## ordered Co2In0.5Al0.5 [P-6m2]
PET-OMat-S (machine-learned potential) results
shear modulus (VRH average): 34.59 GPa
polycrystalline Young's modulus (Hill): 96.25 GPa
second-order elastic constant C11: 235.6 GPa
second-order elastic constant C12: 145.2 GPa
second-order elastic constant C13: 64.70 GPa
second-order elastic constant C33: 306.6 GPa

## ordered In0.5GaAl0.5O3 [R3]
MACE-MPA-0 (machine-learned potential) results
shear modulus (VRH average): 84.95 GPa
polycrystalline Young's modulus (Hill): 220.8 GPa
second-order elastic constant C11: 334.9 GPa
second-order elastic constant C12: 148.6 GPa
second-order elastic constant C13: 103.8 GPa
second-order elastic constant C33: 284.7 GPa

## GaLu3O6 [Cm]
MACE-MPA-0 (machine-learned potential) results
shear modulus (VRH average): 35.21 GPa
polycrystalline Young's modulus (Hill): 88.79 GPa

## Li4TaCo3O8 [R-3m]
MACE-MPA-0 (machine-learned potential) results
shear modulus (VRH average): 50.57 GPa
polycrystalline Young's modulus (Hill): 132.6 GPa
second-order elastic constant C11: 210.7 GPa
second-order elastic constant C12: 97.88 GPa
second-order elastic constant C13: 56.31 GPa
second-order elastic constant C33: 211.4 GPa